DFT results

With r²SCAN, we obtain for a N$_{i}$ (q = 0) center in intermetallic Fe$_{4}$CoPd$_{2}$Ni (space group P4/mmm) (32 atoms per supercell) a maximum displacement of a host atom from its unrelaxed position of 0.253 Å.
With r²SCAN, we obtain for a neutral Al vacancy (site 1 of 5) in In3Al5N6P2 (space group P3m1) (64-atom cell) a maximum displacement of a host atom from its unrelaxed position of 0.304 Å.
Calculations on a neutral interstitial H atom (H<sub>i</sub>) in Cu4 La1 Sc1 (space group P6/mmm) (24-atom supercell) with r²SCAN yield a maximum displacement of a host atom from its unrelaxed position of 0.164 Å.
Calculations on a B$_{i}$ (q = 0) center in NaBa$_{2}$Ta$_{3}$O$_{9}$ (sodium barium tantalum oxide) (space group P$\bar{3}$m1) (30 atoms per supercell) with r²SCAN yield a maximum displacement of a host atom from its unrelaxed position of 1.296 Å.
With r²SCAN, we obtain for a Xe$_{i}$ (q = 0) center in Bi$_{2}$LaO$_{4}$I (space group P4/mmm) (32 atoms per supercell) a maximum displacement of a host atom from its unrelaxed position of 2.253 Å.
Calculations on a H$_{i}$ (q = 0) center in intermetallic PdAu$_{3}$ (space group Pmm2) (32 atoms per supercell) with r²SCAN yield a maximum displacement of a host atom from its unrelaxed position of 0.097 Å.
With r²SCAN, we obtain for a neutral C vacancy (site 5 of 7) in Si5C7 (space group Pm) (24-atom cell) a maximum displacement of a host atom from its unrelaxed position of 0.394 Å.
With r²SCAN, we obtain for a Co$_{i}$ (q = 0) center in SrCo$_{4}$O$_{8}$ (strontium cobalt oxide) (space group R$\bar{3}$m) (26 atoms per supercell) a maximum displacement of a host atom from its unrelaxed position of 0.374 Å.
Calculations on a Se$_{i}$ (q = 0) center in ordered Sb$_{2}$S$_{0.5}$Se$_{0.5}$Te$_{2}$ (space group R3m) (40 atoms per supercell) with r²SCAN+D3(BJ) yield a maximum displacement of a host atom from its unrelaxed position of 0.297 Å.
Calculations on a H$_{i}$ (q = 0) center in La$_{4}$AsTe$_{7}$ (space group P$\bar{4}$m2) (24 atoms per supercell) with r²SCAN yield a maximum displacement of a host atom from its unrelaxed position of 0.213 Å.
With r²SCAN, we obtain for a C$_{i}$ (q = 0) center in intermetallic SrMgCu$_{2}$ (space group P6$_{3}$/mmc) (32 atoms per supercell) a maximum displacement of a host atom from its unrelaxed position of 0.423 Å.
Calculations on a neutral S interstitial in FrCu3S2 (space group P-3m1) (36-atom cell) with r²SCAN yield a maximum displacement of a host atom from its unrelaxed position of 0.476 Å.
With r²SCAN, we obtain for a Ge$_{i}$ (q = 0) center in CuCaSrGe$_{2}$Si (space group Fmmm) (24 atoms per supercell) a maximum displacement of a host atom from its unrelaxed position of 1.273 Å.
Calculations on a Cu$_{i}$ (q = 0) center in Bi$_{3}$ScSb$_{2}$Te$_{9}$ (space group P3m1) (45 atoms per supercell) with r²SCAN+D3(BJ) yield a maximum displacement of a host atom from its unrelaxed position of 0.089 Å.
With r²SCAN, we obtain for a Li$_{i}$ (q = 0) center in ordered Zr$_{0.5}$Ti$_{0.5}$Ge$_{2}$O$_{6}$ (space group C2) (36 atoms per supercell) a maximum displacement of a host atom from its unrelaxed position of 0.343 Å.
With PBEsol, we obtain for a neutral Xe interstitial in Eu3GaO6 (space group Cmc21) (40-atom cell) a maximum displacement of a host atom from its unrelaxed position of 1.684 Å.
Calculations on a B$_{i}$ (q = 0) center in intermetallic Mg$_{4}$YPt$_{2}$ (space group P4$_{2}$/mnm) (28 atoms per supercell) with r²SCAN yield a maximum displacement of a host atom from its unrelaxed position of 0.624 Å.
With r²SCAN, we obtain for a neutral H interstitial in SrPdP (space group P-6m2) (24-atom cell) a maximum displacement of a host atom from its unrelaxed position of 0.088 Å.
With r²SCAN, we obtain for an O$_{i}$ (q = 0) center in La$_{2}$Ir$_{4}$Sn$_{3}$Sb (lanthanum iridium tin antimonide) (space group P$\bar{4}$m2) (30 atoms per supercell) a maximum displacement of a host atom from its unrelaxed position of 0.305 Å.
With r²SCAN, we obtain for a F$_{i}$ (q = 0) center in Si$_{9}$C (space group I$\bar{4}$) (30 atoms per supercell) a maximum displacement of a host atom from its unrelaxed position of 0.559 Å.
Calculations on a Ba$_{i}$ (q = 0) center in BaAgAuS$_{2}$ (barium silver gold sulfide) (space group C2/m) (30 atoms per supercell) with r²SCAN yield a maximum displacement of a host atom from its unrelaxed position of 2.027 Å.
Calculations on a H$_{i}$ (q = 0) center in MgHf$_{4}$N$_{5}$ (magnesium hafnium nitride) (space group I4/m) (30 atoms per supercell) with r²SCAN yield a maximum displacement of a host atom from its unrelaxed position of 0.135 Å.
Calculations on a H$_{i}$ (q = 0) center in CaF$_{2}$ (calcium fluoride) (space group P$\bar{6}$2m) (27 atoms per supercell) with r²SCAN yield a maximum displacement of a host atom from its unrelaxed position of 0.561 Å.
With PBEsol, we obtain for a S$_{i}$ (q = 0) center in Cd$_{5}$Mg$_{2}$STe$_{6}$ (space group Cm) (28 atoms per supercell) a maximum displacement of a host atom from its unrelaxed position of 1.123 Å.
Calculations on a Ba$_{i}$ (q = 0) center in intermetallic BaPd$_{2}$Ga (space group Pmmn) (32 atoms per supercell) with r²SCAN yield a maximum displacement of a host atom from its unrelaxed position of 0.878 Å.
With r²SCAN, we obtain for a Cl$_{i}$ (q = 0) center in MoFr$_{2}$OCl$_{5}$ (space group I4mm) (36 atoms per supercell) a maximum displacement of a host atom from its unrelaxed position of 0.484 Å.
Calculations on a H$_{i}$ (q = 0) center in intermetallic UAl$_{3}$ (space group Pm$\bar{3}$m) (32 atoms per supercell) with PBEsol yield a maximum displacement of a host atom from its unrelaxed position of 0.064 Å.
With r²SCAN, we obtain for a H$_{i}$ (q = 0) center in intermetallic SrAg$_{5}$Al$_{7}$ (space group Cm) (26 atoms per supercell) a maximum displacement of a host atom from its unrelaxed position of 0.204 Å.
Calculations on a C$_{i}$ (q = 0) center in intermetallic Sc$_{3}$HfAl$_{8}$ (space group P3m1) (36 atoms per supercell) with r²SCAN yield a maximum displacement of a host atom from its unrelaxed position of 0.297 Å.
With r²SCAN, we obtain for an Y$_{i}$ (q = 0) center in intermetallic YIrBi (space group P31m) (27 atoms per supercell) a maximum displacement of a host atom from its unrelaxed position of 3.012 Å.
Calculations on a Pt$_{i}$ (q = 0) center in Pt$_{2}$PdF$_{9}$ (platinum palladium fluoride) (space group P321) (36 atoms per supercell) with PBEsol yield a maximum displacement of a host atom from its unrelaxed position of 1.667 Å.
Calculations on a Ga$_{i}$ (q = 0) center in intermetallic Ce$_{2}$NiGa$_{10}$ (space group I4/mmm) (26 atoms per supercell) with PBEsol yield a maximum displacement of a host atom from its unrelaxed position of 0.183 Å.